1. Ti₄CoBi₂ (No. 140), (101) face, 10.9 Å film: LDA (remark: doubtful: it includes the strain energy of another functional's geometry) E_surf 1.80 J/m^2
2. Ti5Mo (P-1), (110) surface, 5.3 Å film: LDA (remark: doubtful: it includes the strain energy of another functional's geometry) E_surf 2.51 J/m^2
3. W2Ga2Al7 (C2/m), (010) surface, 12.2 Å film: PBEsol E_surf 1.47 J/m^2
4. SrRh2Zn (R-3m), (10-10) surface, 7.6 Å film: vdW-DF2 (remark: doubtful: it includes the strain energy of another functional's geometry) E_surf 1.13 J/m^2